Simulation summary

Compound & Space group & Theory & Result \\
\hline
BaSr2O3 & P-3m1 & r²SCAN & mean linear thermal expansion (100 K) 8.3 ppm/K; mean linear thermal expansion (200 K) 12.2 ppm/K; mean linear thermal expansion (300 K) 13.4 ppm/K; mean linear thermal expansion (400 K) 13.9 ppm/K; mean linear thermal expansion (500 K) 14.1 ppm/K; mean linear thermal expansion (700 K) 14.3 ppm/K \\
Sr$_{5}$Se$_{4}$S & I4/mmm, No. 139 & r2SCAN+rVV10 and r2SCAN & strongest infrared line 148 cm-1; strongest infrared line's intensity 1111 km/mol; total infrared intensity 2264 km/mol; highest polar longitudinal frequency 259 cm-1 \\